## Ba<sub>4</sub>CuSb<sub>3</sub>O<sub>12</sub> in Im-3m, cubic
r2SCAN results
copper site moment: 0.10 μ_B

## Ti<sub>2</sub>Pt<sub>4</sub>Zn<sub>3</sub> in C2/m, monoclinic
r2SCAN results
V/N: 14.7 A^3/atom

## Nb<sub>2</sub>AuAl in P4/mmm, tetragonal
r2SCAN results
plasma frequency: 5.03 eV
√⟨v_F²⟩: 4.94 ×10⁵ m/s
ρ<sub>0λ</sub> product: 10.3 ×10⁻¹⁶ Ω m²
lowest Drude plasma frequency: 3.70 eV
maximum plasma frequency: 5.57 eV
resistivity scaling figure of merit ρλ for the best axis: 8.45 ×10⁻¹⁶ Ω m²

## CoVSe<sub>4</sub> in Cm, monoclinic
r2SCAN+rVV10 results
λ<sub>dip</sub> (reflectance): 450 nm
reflectance at the dip: 40 %

## CaSn<sub>3</sub>S<sub>4</sub> in Pm, monoclinic
r2SCAN+rVV10 results
formation energy: -0.96 eV/atom

## NiFe<sub>2</sub>(PO<sub>4</sub>)<sub>2</sub> in P2<sub>1</sub>/c, monoclinic
r2SCAN+U results
average Bader volume per Ni atom: 9.6 Å³
average Bader volume per Fe atom: 10.2 Å³
average Bader volume per P atom: 2.8 Å³
average Bader volume per O atom: 14.1 Å³

## BaIr<sub>4</sub>Se<sub>8</sub> in C2/m, monoclinic
r2SCAN shifted to the HSE06 gap results
refractive index in the long-wavelength limit: 3.56
ε<sub>∞</sub>: 12.7
n(589 nm): 4.46
static electronic birefringence: 0.125
birefringence at 589 nm: 0.568
optical absorption edge at 1 μm⁻¹ (direct transitions only): 1.73 eV

## LiCuGa2Se4 in I-42m
r2SCAN + spin-orbit coupling results
depth of the split-off band below the valence-band maximum: 0.15 eV
energy separation of the spin-split valence bands: 0.00 meV
k-linear spin-splitting coefficient of the valence band: 0.10 eV Å
conduction band spin-splitting energy: 0.00 meV
coefficient α of the linear-in-k spin splitting in the conduction band: 0.16 eV Å

## C<sub>6</sub>H<sub>8</sub>KN<sub>5</sub>O<sub>2</sub> in C2/c, monoclinic
r2SCAN+rVV10 results
calculated electronic band gap: 3.97 eV

## Mg(SCN)<sub>2</sub>·4H<sub>2</sub>O in P2<sub>1</sub>/c, monoclinic
r2SCAN + spin-orbit coupling results
energy separation of the spin-split valence bands: 0.00 meV
k-linear spin-splitting coefficient of the valence band: 0.00 eV Å
conduction band spin-splitting energy: 0.00 meV
coefficient α of the linear-in-k spin splitting in the conduction band: 0.00 eV Å

## Ba<sub>2</sub>ZnGe<sub>3</sub> in P6<sub>3</sub>/mmc, hexagonal
r2SCAN results
plasma frequency: 1.14 eV
√⟨v_F²⟩: 3.02 ×10⁵ m/s
ρ<sub>0λ</sub> product: 129 ×10⁻¹⁶ Ω m²
lowest Drude plasma frequency: 0.72 eV
maximum plasma frequency: 1.31 eV
resistivity scaling figure of merit ρλ for the best axis: 100 ×10⁻¹⁶ Ω m²

## ZrRhZn<sub>2</sub> in Pmmn, orthorhombic
r2SCAN results
Fermi-level DOS projected onto Zr 4d orbitals (per eV per Zr atom): 0.76
Fermi-level DOS projected onto Rh 4d orbitals (per eV per Rh atom): 0.33
Fermi-level DOS projected onto Zn 3d orbitals (per eV per Zn atom): 0.010